Calculated properties

With HSE06, we obtain for a Si atom (bonded to 1 H at 1.51 Å and 3 Si at 2.35 Å; bonded to the added H; 5.0 Å into the Si from the interface) at a Si vacancy with added 3 H (charge -1; 3.3 Å into the Si from the interface) in a stack of SiO2 on Si(001) (model 3) (remark: one small model of the interface) an IAO partial charge on Si in the ground state of 0.07 e.